At the r2SCAN level, orthorhombic calcium hafnium oxide (#62) shows an average volume per atom of 13 Å³ per atom.
At the r2SCAN level, GdSi2 (P6/mmm) shows an average volume per atom of 19 Å³ per atom.
At the r2SCAN level, Li5InSn (R3m) shows a bulk modulus of 30 GPa.
According to r²SCAN+rVV10, LiBaSb (lithium barium antimonide) (#194) has a bulk modulus of 34 GPa.